Calculated properties

Compound  Case  Theory  Remark  Result
a-AlOF  reaction AlBr* + F* + SiBr4(g) → AlBr2* + SiFBr3(g) at a top Al atom (originally bonded to 4 F and 2 O), reconstructed surface, 1.39 nm² cell  rev-vdW-DF2//r2SCAN+rVV10  not checked against measurements; a state may be metastable; one site of one small amorphous model  reaction energy of the ligand's uptake 0.05 eV
the gas-phase reaction H2O + Si(OH)3(Si(OH)3) → SiH(OH)3 + Si(OH)4  second reactant: a molecular model of an oxygen vacancy, which is an Si-Si bond; surface modeled: silica  r2SCAN-D4//ωB97X-D3(BJ)  not checked against measurements  reaction enthalpy at 298 K -136.7 kJ/mol
near-interface O vacancy in Al2O3/GaN(0001)  interface 1 between GaN (Ga face, (0001)) and amorphous Al2O3, 3.6 Å into the Al2O3, 3 Al nearest neighbours, EF at VBM (GaN), with respect to O2 molecules  DFT-HSE06  one site in one model; a lower structure may be missing; not checked against measurements  formation energy (charge +2) 0.91 eV
CH3OH(a) → CH3(a) + OH(a) on Rh(111) precovered with 9.9 × 10¹⁴ CO/cm²  lateral cell area: 1.01 nm²  r2SCAN+rVV10//rev-vdW-DF2  the same calculation in rev-vdW-DF2 missed its lab check on clean surfaces' barriers; the barrier may be too high, as the path starts above the reactants' lowest state; the slab's lower magnetic state isn't used  activation barrier from the adsorbed reactant 2.18 eV; reverse activation barrier from the separately adsorbed products 1.73 eV; energy of the transition state relative to the gas-phase reactant 1.19 eV; energy of the transition state less that on the clean surface, both relative to the gas 0.09 eV